Computed values

| Compound | Space group | Functional | net magnetization [Bohr magnetons per atom] |
|---|---|---|---|
| zirconium vanadium oxide Zr2V2O9 | Cmce, #64 | r²SCAN | 0.00 |
| intermetallic Li2CuAl2 | I41/amd, #141 | PBEsol | 0.00 |